formula & space group & method & volume [Å³/atom] \\
\hline
K4LiAg3Ti2S8 & P1 & DFT (PBEsol) & 23.7 \\
ZrSnSe4 & C2/m & r²SCAN+D3(BJ) & 26.1 \\
tetragonal AsS3Sc4 & I4/mmm & PET-OMAD-S (machine-learned potential) & 17.8 \\
KGaH & C2/m & DFT (r2SCAN) & 21.6 \\
tetragonal RuV4W & P4/mmm & PET-OMat-S (machine-learned potential) & 13.8 \\
monoclinic ordered Ba0.5Sr2.5Au2Zn2As4 & C2/m & DFT (PBEsol) & 23.7 \\
Fe2PtNi & R-3m & DFT (PBEsol) & 12.3 \\
tetragonal KTe4Y & P4/nbm & hybrid DFT (HSE06) & 34.4 \\
monoclinic ordered Cd0.2Hg0.8S0.4Te0.6 & Cm & DFT (r2SCAN) & 31.6 \\
ZrRuFeSn & P-43m & DFT (PBEsol) & 15.5 \\
tetragonal CHfN4Y4 & I4/m & DFT (PBEsol) & 13.9 \\
tetragonal GaMgPd4Y6 & I4/mmm & DFT-LDA & 21.0 \\